Within HSE06, Zn2Sb2O7 (C2/c) is found to have a calculated direct gap Eg,dir of 3.644 eV.

Al5P4As (I-4) was studied in HSE06, where its calculated band gap Eg equals 2.25 eV.

Within MACE-MPA-0+D3(BJ) (machine-learned potential), TlIn3H4O4 (P1) is found to have a volume per atom of 16.7 Å³ per atom.

Within HSEsol, Ti8Fe3Ni (P422) (lattice fixed to that of Zr8Fe3Ni) is found to have an average DOS within approximately ±0.4 eV of the Fermi level of 0.791 states/eV per atom.

Within r²SCAN, TaNb3PN3 (Cm) is found to have a volume per atom of 12.1 Å³ per atom.

Ag2HfSeTe2 (Cmc21) was studied in PET-OMat-S (machine-learned potential), where its volume per atom equals 26.3 Å³ per atom.

MgZnSi2Sb3P (P1) (+1.6% strain applied along the [001] axis) was studied in PBEsol, where its volume per atom equals 26.1 Å³ per atom.

Within HSE06, Ti3Pd5 (P4/mmm) is found to have a formation energy per atom of -0.76 eV per atom.

MgZnO2 (P4/nmm) was studied in SevenNet-0 (machine-learned potential), where its volume per atom equals 9.9 Å³ per atom.

Within PBEsol, Hf2PtSi2 (Immm) is found to have a formation energy per atom of -1.02 eV per atom.

Within HSE03, SiSe2 (I-42d) (biaxially strained by +3.6% in the (001) plane) is found to have a calculated direct gap Eg,dir of 3.371 eV.

In2Al2N3As (Pm) was studied in PET-MAD-S 1.6 (machine-learned potential) (remark: without LO-TO splitting), where its top zone-centre optical mode equals 643 cm⁻¹.